According to B2GP-PLYP-D3(BJ)//ωB97X-D3(BJ), cleavage of the W(OH)–F bond in gas-phase WF(OH) (remark: not checked against measurements; a ground state's spin is unsure) has a bond dissociation energy at 0 K of 6.42 eV.

At the binary-encounter-Bethe (BEB) theory on Hartree-Fock orbitals with an ωB97M-V threshold level, gaseous AlH2(nPr) (name: dihydrido(propyl)aluminium) (remark: not checked against measurements) shows a total electron-impact ionization cross section at 10 eV of 0.0402 Å², a total electron-impact ionization cross section at 12 eV of 0.453 Å², a total electron-impact ionization cross section at 15 eV of 1.75 Å², a total electron-impact ionization cross section at 20 eV of 4.73 Å², a total electron-impact ionization cross section at 30 eV of 8.76 Å² and a total electron-impact ionization cross section at 50 eV of 11.7 Å².

At the HSE06 (partly with r2SCAN force constants) + T-matrix and Boltzmann transport level, a substitutional Ge impurity at the C site in 4H-SiC [P6<sub>3</sub>mc] (polytype 4H, C h-site, defect charge +2, spin 2S = 2, no carrier-phonon scattering, N<sub>def</sub> = 1×10²⁰ cm⁻³) (remark: the same calculation in r2SCAN missed its lab check on dopants that give free carriers; leaves out scattering by the defect's spin or reorientation; rough, as its electronic state depends on the k-points; the force constants are rough) shows a mean phonon-defect scattering rate from the mass change alone (2 THz) of 0.38 ns⁻¹, a mean phonon-defect scattering rate from the mass change alone (3 THz) of 2.4 ns⁻¹, a mean phonon-defect scattering rate from the mass change alone (4 THz) of 11 ns⁻¹, a mean phonon-defect scattering rate from the mass change alone (6 THz) of 180 ns⁻¹, a mean phonon-defect scattering rate from the mass change alone (8 THz) of 110 ns⁻¹ and a mean phonon-defect scattering rate from the mass change alone (12 THz) of 61 ns⁻¹.

At the LAK + Boltzmann transport with a constant mean free path level, δ-Ga [R-3m] (r2SCAN lattice parameters and atomic positions) (remark: the same calculation in r2SCAN missed its lab check; the mean Hall coefficient's sign depends on the scattering that is assumed) shows an ordinary weak-field Hall coefficient at 295 K (negative if electron-like) (field along a) of -0.257 ×10⁻¹⁰ m³/C, an ordinary weak-field Hall coefficient at 295 K (negative if electron-like) (field along c) of -0.675 ×10⁻¹⁰ m³/C and an ordinary weak-field Hall coefficient at 295 K (negative if electron-like) (averaged over directions) of -0.397 ×10⁻¹⁰ m³/C.

At the transition-state theory on optB88-vdW//r2SCAN+rVV10 (no better than guessing on published processes) level, the initial uptake of AlCl3 after the inhibitor (dimethylamino)trimethylsilane (100 Pa; a full layer wherever it stays) on bare W(110) versus amorphous Si3N4 with 4.3 NH2 and 4.3 NH per nm² (precursor at 10 Pa) (remark: r2SCAN+rVV10 missed its lab check on sticking probabilities; first steps on ideal surfaces, not a film's selectivity; one patch of a glass that a learned potential made; the slab has a lower form; this approach missed its lab check on selectivity; uptake on Si3N4 may be too high; uptake on W(110) is rough) shows a log10 of the uptake rate on W(110) over that on Si3N4 (150 °C) of 0.0, a log10 of the uptake rate on W(110) over that on Si3N4 (250 °C) of 0.0 and a log10 of the uptake rate on W(110) over that on Si3N4 (350 °C) of -0.7.

According to optB88-vdW//rev-vdW-DF2, the formation of CH<sub>3</sub>C(C)CH<sub>2</sub>* and H* from CH<sub>3</sub>C(C)CH<sub>3</sub>* on the Mo/N-terminated β-Mo<sub>2</sub>N(001) slab (remark: the same calculation in rev-vdW-DF2 missed its lab check) has an activation barrier from the adsorbed reactant of 0.74 eV.

At the RPBE//rev-vdW-DF2 level, the surface reaction Ru(CH<sub>2</sub>CHCH<sub>2</sub>)(ads) + O(ads) → Ru(CH<sub>2</sub>CHCH)(ads) + OH(ads) on Ru(0001) shows an activation barrier from the separately adsorbed reactants of 1.81 eV.

According to DD-PBE0 on HSE06 geometries, a defect pair of a substitutional Zn dopant and a Cu interstitial in diamond cubic Si [Fd-3m] (charge 0, spin 1/2, about Cs symmetry, nucleus: Zn with 4 Si at 2.27 to 2.55 Å and 1 Cu at 2.32 Å, part of the defect, 2.55 Å from the atom with the most spin) has a net spin on the atom (in its Voronoi cell) of 0.084 electrons.